DFT results

Formula & Space group & Case & Theory & Remark & Result \\
\hline
aqueous reaction HF + H10O7Si5 (SMILES O[Si]1(O)O[SiH2]O[SiH2]O[SiH2]O[SiH2]O1) → SiF(OH)2(OSiH2OSiH2OSiH2OSiH2OH) & - & undissociated species, c = 1 mol/L, pure H2O as implicit solvent only & PBE0-D3(BJ)/SMD//B3LYP-D4 & checked against only a few measurements; the continuum hydrates HF too weakly & reaction free energy at 25 °C -8.6 kJ/mol \\
amorphous phase of In-Ga-Zn-O with 2:3:1 cation stoichiometry & - & O atom (bonded to 3 Ga at 1.87 to 1.99 Å), undefected host, quenched structure no. 2 & HSE06 on r²SCAN geometries & such values missed their lab check; a learned potential made the glass & ¹⁷O NMR quadrupolar coupling parameter C_Q 5.77 MHz \\
amorphous InGaZnO4 generated with a cooling rate of 270 K/ps & - & O atom (of a hydroxyl; neighbours Zn at 2.05 Å (which has 4 O), Ga at 2.06 Å (5 O), In at 2.59 Å (6 O); H at 0.976 Å; 0.98 Å from the defect) at interstitial H (charge +1; as a hydroxyl; nearest metals Ga at 2.4 Å, Zn at 2.5 Å, Zn at 2.6 Å, In at 2.9 Å and Zn at 2.9 Å) & HSE06 ΔSCF on r²SCAN geometries & a learned potential made the glass; includes a lasting rearrangement of the glass; without the cell's charged background, about 0.2 eV higher per unit of positive charge & O 1s chemical shift in binding energy, referenced to the average of all O sites in the defect-free film 1.77 eV \\
non-crystalline Ga2O3 & - & Ga atom (bonded to 5 O at 1.88 to 2.00 Å), undefected host, quenched structure no. 4 & HSE06 on r²SCAN geometries & such values missed their lab check; a learned potential made the glass & ⁷¹Ga quadrupolar coupling constant C_Q 17.6 MHz \\
gas-phase dissociative electron attachment e⁻ + Ta(NMe2) → Ta⁻ + NMe2 & - & - & CCSD(T)//ωB97X-D3(BJ) & not checked against measurements; an atom's spin-orbit lowering may be too small & thermochemical threshold at 0 K 3.58 eV \\
pyridine adsorbed on bare monoclinic ZrO2(-111) & - & coverage 0.75 per nm², intact & r²SCAN+rVV10 & - & E_ads (negative for stable adsorption) -1.41 eV \\
BaF2 & Fm-3m & cleavage on the (211) plane, fluorite-type structure, cut between atomic planes 1.26 Å apart, with Ba and F outermost on both sides & PBEsol on rescaled r²SCAN geometries & not checked against measurements & relaxed cleavage energy (sum over both faces, 1×1 cell) 0.951 J/m²; sum of the unrelaxed surface energies of the two cleavage faces (γ1 + γ2) 1.825 J/m²; maximum traction under rigid separation (estimated at the r2SCAN peak-traction opening) 8.84 GPa \\
gas-phase ligand exchange Si(CH3)3(N(CH3)2) + SiH3N(CH3)2 → Si(CH3)2(N(CH3)2)2 + SiH3CH3 & - & - & ωB97X-D3(BJ) & - & 298 K reaction entropy at 1 bar -24.4 J/(mol K); reaction zero-point energy change ΔE_ZPE -0.1 kJ/mol \\
a-Al2O3/a-In3GaZn2O8 stack & - & added N atom (bonded to 4 Al at 1.80 to 1.99 Å; 5.3 Å into the amorphous Al2O3 from the interface) at an O vacancy with added N (charge -1; 5.3 Å into the amorphous Al2O3 from the interface) in a stack & r²SCAN ΔSCF on HSE06 geometries & atoms' shifts narrowly missed their lab check; one small model of the interface & N 1s binding energy relative to the valence band maximum of amorphous In3GaZn2O8, calibrated to one measured peak 393.54 eV \\
La4C2Br5 & Immm & r2SCAN-relaxed structure, a < b < c & r²SCAN with spin–orbit coupling + Boltzmann transport with a constant mean free path & the same calculation in r2SCAN missed its lab check; without dispersion, so weakly bound layers or chains may lie too far apart; a component's sign depends on the scattering that is assumed; may not be converged; so anisotropic that a polycrystal's value can lie far from the mean; numerically unsure, as it hardly conducts in one direction & ordinary Hall coefficient for B ∥ a and ωcτ ≪ 1 at 295 K (RH < 0 for electrons) 35.5 ×10⁻¹⁰ m³/C; low-field Hall coefficient R0 for H ∥ b at T = 295 K -29.1 ×10⁻¹⁰ m³/C; ordinary part of the weak-field Hall coefficient at 295 K for H//c (RH < 0 if electron-like) -15.5 ×10⁻¹⁰ m³/C; orientation-averaged normal Hall coefficient at 295 K (low field, negative for n-type conduction) -3.05 ×10⁻¹⁰ m³/C \\
interstitial O at a high-Σ asymmetric grain boundary in bcc W (Σ75, (3 -4 0)/(2 -11 10), 52.2°) & - & site ranked 106 of 117 by stability with a machine-learned interatomic potential (1 = most stable), 0.66 solute atoms/nm² & LAK + Landauer transport & the same calculation in r2SCAN missed its lab check on pure metals' clean boundaries; it moved off that site as it relaxed & solute-induced increase in specific grain boundary resistance 0.040 fΩ m²; resistance-area product 2.04 fΩ m²; mean electron reflectivity seen from the (3 -4 0) grain 59.3 %; mean electron reflectivity seen from the (2 -11 10) grain 59.0 %; conductance per area from the Landauer formula 0.2895 ×10¹⁵ S/m² \\
transition state of the gas-phase reaction Al(CH3CH(CH3)O)(CH3)2 + SiCl(OSiH3)3 → Al(CH3)2Cl + Si(OSiH3)3(OCH(CH3)2) & - & singlet path; second reactant: a molecular model of a chloride; surface modeled: silica & ωB97X-D3(BJ) & - & r_Si–O (forming bond) 2.40 Å; MBO of the forming Si–O bond 0.20 \\